Calculated properties

tetragonal SrTiO3 (I4/mcm), Y on Ti's site, charge -1, atom: O with 1 Ti at 1.85 Å, 1 Y at 2.14 Å and 4 Sr at 2.55 to 3.13 Å, 2.1 Å from the defect by HSE06 ΔSCF on r2SCAN geometries (remark: such values missed their lab check) → O 1s XPS chemical shift vs. the equivalent site in the defect-free crystal -0.10 eV, O 1s core-level shift with respect to the site-averaged pristine bulk value -0.09 eV
adsorbate-free W (110) facet, O atom (in C5MoO5; bonded to C, and to W of the surface; one of 2 alike) of reacted Mo(CO)6 (split into C5MoO5 (on W) and CO (on W)), 0.88 nm⁻² coverage by RPBE ΔSCF on r2SCAN+rVV10 geometries (remark: not checked against measurements; other products may be lower) → shift in oxygen 1s binding energy, referred to the vacuum level by adding the adsorbate-free surface's work function, from that of oxygen bonded to carbon in molybdenum hexacarbonyl vapor -4.23 eV